formula  symmetry  case  method  calculated band gap [eV]
Pt₃Se₁₀SnZr  P3m1  at 1.5 GPa  HISS  0.00
GeSiZr₄  I422  (100) biaxial strain, ε = -3%  r2SCAN+rVV10  0.00
TiHfAu  P-3m1  -  vdW-DF-cx  0.00
AlAs₂Ga₃P₂  R3m  -  RS-DDH  1.86